First-principles data

[r2SCAN ΔSCF on r2SCAN+rVV10 geometries] bare (0001)-oriented ruthenium surface, surface Ru atom (bonded to H and 9 Ru, and to C of the adsorbate; 0.1 Å above the adsorbate-free surface's top heavy atom) beside the adsorbed product of the step NMe2* → MeN=CH2* + H* (earlier: NMe2 is adsorbed alone), adsorbed at an areal density of 0.99/nm² (remark: its lab check passed, but had no case like this; the product may have lower forms): core-level Ru 3d5/2 binding energy (from the Fermi level, calibrated to one measured line) = 279.73 eV, core-level Ru 3d5/2 binding-energy shift (relative to the substrate's own line) = -0.27 eV, initial-state part of the Ru 3d5/2 shift (relative to the substrate's own line) = -0.28 eV, final-state (screening) part of the Ru 3d5/2 shift (relative to the substrate's own line) = 0.01 eV